Calculated properties

When Ruddlesden-Popper Sr5Ti4O13 with 1 Ba for Sr in 2 formula units (stress-free, space group Amm2) is calculated with r2SCAN+rVV10 (remark: not checked against measurements; its symmetry isn't settled), the effective number of nearest neighbors around Ba is 12.0, the maximum Ba displacement from the ideal position is 0.00 Å, the average bond length dav of Ti is 1.955 Å, the minimum bond length around Ti is 1.934 Å, the effective number of nearest neighbors around Ti is 6 and the maximum Ti displacement from the ideal position is 0.09 Å.

We ran PBEsol on HSE06 geometries on the H_i-Ga_Sn associate in rutile stannic oxide (charge +1, spin 1/2, about C1 symmetry, nucleus: Sn with 6 O at 2.03 to 2.22 Å, 4.9 Å from the atom with the most spin) (remark: the isotropic part lacks core polarization) and found that its isotropic component of the tin-119 hyperfine tensor is 13.5 MHz and its anisotropic part (A∥ − a)/2 of the ¹¹⁹Sn hyperfine interaction is -0.41 MHz.

We ran r²SCAN on C on O's site in MgAl2O4 spinel (Fd-3m) (remark: this charge state isn't settled) and found that its nearest-neighbour distance dNN of C (neighbour: O), charge +6 is 1.28 Å and its off-center distance of the C dopant, charge state +6 is 2.58 Å.

We ran ωB97M-V/C-PCM//B3LYP-D4 on aqueous Si-N bond scission in SiF3-NHSiH3 (a cluster representing silicon nitride) by H3PO4 in the presence of H3O⁺ (3 additional explicit water molecules, 1 M preassociated etchant, associative pathway) (remark: this method missed its lab check; in ωB97M-V/SMD it lies below a neighboring minimum, so is no barrier from that side) and found that its ΔG of TS1 for Si-O bond formation at 25 °C with respect to the separate reactants is 47.0 kJ/mol.

When the reaction La-O + CH3OH → La-OCH3 + H-O of one molecule with one La-O bond in amorphous La2Si2O7 network (one representative bond (d = 2.64 Å), attacked La with 8 O neighbours, leaving O with 1 Si and 3 La neighbours at 94°, 98°, 113° to the bond, no molecule present) is calculated with r2SCAN+rVV10 (remark: a learned potential made the glass), the net Bader charge of the lanthanum atom under attack is 2.22 e and the AIM charge on the departing oxygen atom is -1.56 e.

We ran r2SCAN+rVV10 on one He atom in amorphous Hf2Si2O5N2 network (site of lowest insertion energy in one supercell, nearest atom of the unperturbed glass 2.69 Å from its center, tightest contact He–O 2.70 Å, thermal motion neglected) (remark: a learned potential made the glass) and found that its harmonic wavenumber ν̃ of the highest-frequency guest mode in a rigid glass matrix is 210 cm-1, its ω_harm of the guest (2nd highest mode, fixed host) is 150 cm-1 and its 3rd highest harmonic frequency from the guest-only partial Hessian is 120 cm-1.

We ran PBEsol on HSE06 geometries on Sc on Hf's site next to interstitial Cu in monoclinic HfO2 (P21/c) (charge +1, spin 1/2, about C1 symmetry, nucleus: O with 1 Cu at 1.91 Å, 2 Hf at 2.11 to 2.18 Å and 1 Sc at 2.21 Å, 1.91 Å from the atom with the most spin) and found that its isotropic hyperfine parameter a for ¹⁷O is -35.7 MHz, its uniaxial hyperfine constant b of the oxygen-17 nucleus (A∥ = a + 2b) is -18.2 MHz, its quadrupolar coupling constant χ of oxygen-17 is -3.81 MHz and its atomic spin population (Voronoi partitioning) is 0.111 electrons.

When a Cl atom (bonded to W; Cl-W 2.36 Å) of intact adsorbed WCl5 on clean CoSi2(111) surface with Si–Co–Si trilayer termination (θ = 0.91 nm⁻²) is calculated with r2SCAN ΔSCF on r2SCAN+rVV10 geometries (remark: its lab check passed, but had no case like this; may be in another magnetic state; at best metastable, as a reacted form is lower; a charge-transfer final state, so the main line may lie higher), the Cl 2p3/2 BE (vs. EF, one-point calibration to experiment) is 197.03 eV.

When a Ni_Ti center in tetragonal STO (I4/mcm) (charge -1, spin 1/2, about C1 symmetry, nucleus: O with 1 Ti at 1.84 Å, 1 Ni at 2.05 Å and 4 Sr at 2.66 to 2.76 Å, 2.05 Å from the atom with the most spin, mean of 2 alike) is calculated with r2SCAN on HSE06 geometries (remark: some of the distortion may be the host's own), the quadrupolar coupling constant χ of oxygen-17 is -1.62 MHz and the atomic spin population (Voronoi partitioning) is 0.076 electrons.

When the aqueous cleavage of the Si-O bond of Si(OH)2-O in the ring Si(OH)2O(SiH2O)4 (a cluster model of SiO2) by H2PO4⁻ (3 further explicit waters, etchant at 1 mol/L, an alternative to the lowest path found, associative path) is calculated with PBE0-D3(BJ)/SMD//B3LYP-D4 (remark: this method missed its lab check), the Gibbs energy of activation at 25 °C taken as the largest increase from the reactants or any preceding minimum is 63.2 kJ/mol.

We ran rev-vdW-DF2 on the band of the antisymmetric N-H stretch of hydrogen-bonded NH2 bonded to Si (one mode per cell) at the reacting site after the step N-H* + SiMe3(NMe2) → N-SiMe3* + HNMe2 on amorphous Si3N4 with 4.3 NH2/nm² and 4.3 NH/nm² (simulation cell of 1.2 nm²) (remark: not checked against measurements; one small patch, and a learned potential made the glass; the product may have lower forms) and found that its integrated IR absorption intensity per cell, polarised along the surface normal is 1.2 km/mol.

We ran HSE on Ga on Al's site next to Hf on Al's site in wurtzite AlN (P63mc) (in its lowest form at each charge) (remark: not checked against measurements) and found that its relaxation volume for q = +1, EF at the VBM is 9.9 Å^3, its charge-state +1 relaxation volume, Fermi level pinned to the conduction band edge is 16.9 Å^3, its strain derivative of the defect formation energy, dE_f/dε, for biaxial tension in the (001) plane, q = +1, EF at the VBM is -141 meV/% and its formation energy strain slope, uniaxial tension ∥ [100], q = +1, EF − E_VBM = 0 is -50 meV/%.

We ran LAK on r2SCAN geometries on a Zn atom (neighbours O at 1.88, 1.93 and 1.99 Å; H at 1.65 Å; nearest metal Ga at 2.88 Å; 1.65 Å from the defect) at an O vacancy holding one H (charge +1; as H on metal; the missing O was bonded to 1 Ga and 2 Zn; nearest metals Zn at 2.0 Å, Ga at 2.1 Å, Zn at 2.3 Å, Ga at 2.9 Å and Ga at 3.2 Å) in amorphous Ga-Zn mixed oxide with a molar Ga-to-Zn ratio of 1:1 (remark: such values missed their lab check; a learned potential made the glass) and found that its ⁶⁷Zn quadrupole coupling C_Q (eQV_zz/h) is 15.9 MHz and its quadrupole asymmetry parameter η is 0.64.

We ran rev-vdW-DF2 on the band of the rock of CH3 bonded to Si (mixed with the antisymmetric Si-C stretch of CH3 bonded to Si; the 3rd highest in wavenumber of 3 such; 2 modes per cell) at the reacting site after the step SiMe3(NMe2) → SiMe3* + NMe2* on bare α-quartz SiO2(0001), closed by siloxane bridges (1.4 nm² cell) (remark: not checked against measurements; the product may have lower forms) and found that its integrated IR absorption intensity per cell, polarised along the surface normal is 13 km/mol.

We ran rev-vdW-DF2//r2SCAN+rVV10 on the reaction Ga* + F* + H(Me2amd)(g) → Ga(Me2amd)* + HF(g) (Me2amd = N,N'-dimethylacetamidinate) at a top Ga atom (originally bonded to 5 F) on GaF3 in amorphous form (cell area 1.39 nm²) (remark: not checked against measurements; one site of one small amorphous model) and found that its energy of reaction for ligand uptake is -0.80 eV.

We ran r2SCAN+rVV10 on a free-standing HfO2 slab (parent phase: polar orthorhombic Pca21, orientation: (001), cation layers: 6) (c-axis polarization, (1×2) surface cell, passivated with 2 OH⁻ at the positive polar face and 2 H⁺ at the negative polar face, 1 Al on Hf sites plus 1 F on O sites in a 52 Å² cell, dopants mid-film) (remark: not checked against measurements; includes a rearrangement of a face; sensitive to the arrangement of H; its sign can depend on which middle layer the dopants took) and found that its Δ[E_vac(+P face) − E_vac(−P face)] on doping is -1.65 eV.

When P6_3mc AlN with a substitutional O_N concentration of 6.7×10²⁰ cm⁻³ (1.39% of N sites) (periodically doped with neutral impurities, r2SCAN cell parameters from before doping) is calculated with r²SCAN (remark: the same calculation in HSE06 missed its lab check), the change in optical m* on switching on spin-orbit coupling for the pristine host in the rigid-band approximation (RBA) at the same n-type carrier density is 0.0 %.

We ran B3LYP-D4/C-PCM on the fourth transition state in the aqueous cleavage of the Ge-O bond of GeF3-OSi(OH)3 (a cluster model of a silicate of Ge) by OH⁻ (3 further explicit waters, etchant at 1 mol/L, associative path; at this point: 2 H transfers) and found that its Ge–O distance to the leaving group is 1.877 Å and its magnitude of the imaginary wavenumber is 608 cm-1.

We ran HSE06 on r2SCAN+rVV10 geometries on polar o-HfO2 co-doped on the cation sublattice with La (6.25%) and Ta (6.25%) ((001)-oriented film at -2% epitaxial strain, biaxial, one Hf28La2Ta2O64 special quasirandom structure, uniform switching through the t-phase) and found that its calculated band gap (at the transition state) is 5.4 eV.

When a Zn atom (neighbours O at 1.98, 2.01 and 2.02 Å; H at 1.63 Å; nearest metal Zn at 2.68 Å; 1.63 Å from the defect) at an O vacancy holding one H (charge +1; as H on metal; the missing O was bonded to 3 Zn; nearest metals Zn at 1.7 Å, Zn at 1.8 Å, Zn at 2.7 Å, Zn at 2.9 Å and Zn at 3.2 Å) in amorphous In-Zn mixed oxide with a molar In-to-Zn ratio of 1:2 is calculated with LAK ΔSCF on r2SCAN geometries (remark: not checked against measurements; a learned potential made the glass; without the cell's charged background, about 0.2 eV higher per unit of positive charge), the ΔBE(Zn 2p) relative to the Zn mean in the defect-free film is 0.67 eV.

We ran ωB97X-D3(BJ) on the reactant-side complex (gas-phase protolysis, RuOF4 + HCOOH → RuO(HCOO)F3 + HF) (singlet state) and found that its entropy relative to the separated reactants at 298 K and 1 bar is -166.8 J/(mol K) and its sum of Hirshfeld charges on the atoms of the first reactant is -0.15 e.

We ran r²SCAN on an O atom (bonded to 4 In; 3.61 Å from the defect) at interstitial H (charge -1; as H on metal; nearest metals In at 1.9 Å, In at 1.9 Å, Zn at 2.3 Å, In at 2.7 Å and Ga at 3.3 Å) in amorphous 3:2:1 indium-gallium-zinc oxide (remark: not checked against measurements; a learned potential made the glass; usually not the lowest form at this charge; without the cell's charged background, about 0.2 eV higher per unit of positive charge; with the core hole its sign may differ) and found that its initial-state O 1s binding energy relative to the average for oxygen in the defect-free film is 0.09 eV and its initial-state chemical shift of the O 1s XPS binding energy from the same atom's defect-free value is 0.08 eV.

We ran PBEsol on r2SCAN geometries on an Ir_W center in tungsten semicarbide (P-31m) (chemical potentials bounded by the elemental phases or spontaneous vacancy formation, competing compounds not considered) (remark: not checked against measurements) and found that its solution energy of Ir under W-rich conditions, relative to bulk Ir is 1.22 eV and its solution energy of Ir under C-rich conditions, relative to bulk Ir is 1.12 eV.

We ran PW6B95-D3(BJ)//ωB97X-D3(BJ) on the precursor complex in the gas-phase ligand metathesis of RhCl3 with SiH3N(CH3)2 yielding Rh(N(CH3)2)Cl2 and SiH3Cl (singlet state) (remark: not checked against measurements; a ground state's spin is unsure) and found that its enthalpy relative to the separated reactants at 298 K is -174.6 kJ/mol.

When the CH2CO adsorbate on the Al/Ru-terminated RuAl(110) facet is calculated with r2SCAN+rVV10//rev-vdW-DF2 (remark: the same calculation in rev-vdW-DF2 missed its lab check on binding energies; some starts fell apart, so it may be short-lived; the slab's lower magnetic state isn't used), the adsorption Gibbs free energy ΔG_ads(T, p) at T = 200 °C and p = 10 Pa, harmonic approximation is -1.01 eV, the adsorption Gibbs free energy ΔG_ads(T, p) at T = 300 °C and p = 10 Pa, harmonic approximation is -0.74 eV and the adsorption Gibbs free energy ΔG_ads(T, p) at T = 400 °C and p = 10 Pa, harmonic approximation is -0.46 eV.

When the gas-phase dissociation ZnH(OSiMe3) → Zn(OSiMe3) + H is calculated with CCSD(T)//ωB97X-D3(BJ) (remark: not checked against measurements), the bond dissociation energy D_0 is 3.50 eV.

We ran r2SCAN+rVV10 on a surface Si atom (bonded to 2 Si and Ge, and to C of the adsorbate; 0.6 Å below the adsorbate-free surface's top heavy atom) beside intact adsorbed Ru(EtCp)2 on clean p(2×2)-reconstructed Si0.5Ge0.5(100) surface with asymmetric dimers (θ = 0.82 nm⁻²) (remark: one random arrangement of the alloy; partly dissociated, with a bond stretched by over 18%) and found that its shortest Si–Si bond length is 2.35 Å, its longest Si–Si bond is 2.38 Å, its interatomic distance between bonded Si and Ge atoms is 2.44 Å and its Si–C bond length to the adsorbate is 1.94 Å.

When N diffusion along the Σ5 (210)[001] symmetric tilt grain boundary in bcc W is calculated with r²SCAN (remark: this method missed its lab check), the solute segregation energy from the preferred site in bulk tungsten (negative for binding) is -2.94 eV.

We ran TASK on a single oxygen vacancy flanked by 2 N that substitute for 2 O, near the interface of amorphous Al2O3 on amorphous InGaZnO4 (within non-crystalline InGaZnO4, 0.2 Å from interface no. 1) (remark: one site in one model; involves a charge at which two N have bonded as N2 or its anion; the defect moves or rebonds away from this site; includes a wider rearrangement of the stack; an unsure charge correction; its depth differs with its charge; the same calculation in HSE06 missed its lab check) and found that its trap energy ET − EV for the +6/+5 transition, with respect to the a-InGaZnO4 valence band is 0.98 eV, its trap energy ET − EV for the +5/+4 transition, with respect to the a-InGaZnO4 valence band is 1.17 eV and its trap energy ET − EV for the +4/+3 transition, with respect to the a-InGaZnO4 valence band is 1.57 eV.

We ran HSE on the V_Ge-In_Ge associate in germanium (at the measured lattice, charge -2, spin 1/2, about C2h symmetry, nucleus: Ge with 4 Ge at 2.45 to 2.48 Å, 4.16 Å from the atom with the most spin, mean of 4 alike) (remark: probably depends on the cell's size; sensitive to the k-mesh) and found that its atomic spin population (Voronoi partitioning) is 0.011 electrons, its s contribution to the site's PAW-sphere spin magnetisation is 0.001 electrons and its p-orbital spin population in the atom's PAW sphere is 0.007 electrons.

When a W_Al center in ordered In0.25Al0.75P (P-43m) (alloy with an ordered atomic arrangement) is calculated with DD-RSH-CAM, the nearest-neighbour distance dNN of W (neighbour: P), charge +2 is 2.34 Å, the off-center distance of the W dopant, charge state +2 is 0.02 Å, the nearest-neighbour distance dNN of W (neighbour: P), charge +1 is 2.38 Å, the off-center distance of the W dopant, charge state +1 is 0.01 Å, the nearest-neighbour distance dNN of W (neighbour: P), charge 0 is 2.41 Å and the off-center distance of the W dopant, charge state 0 is 0.01 Å.

We ran r2SCAN+rVV10 on a shorted capacitor of tetragonal (P4mm) BaTiO3 (001) between Cr(001) electrodes (16 cation planes thick, ending in TiO2 below and BaO above, bcc Cr strained to fit the film, abrupt single-domain model, polarized away from the top interface, at the interface that the polarization points away from) (remark: not checked against measurements) and found that its distance between the film's outermost cation plane and the first electrode plane is 2.56 Å, its out-of-plane buckling of the electrode's atomic layer adjacent to the film is 0.40 Å, its net Bader charge on the half of the electrode adjacent to the interface is 2.01 e/nm², its avg. Bader charge, outermost film O is -1.25 e and its furthest extent of the film's oxygen beyond its last cation layer towards the electrode is 0.61 Å.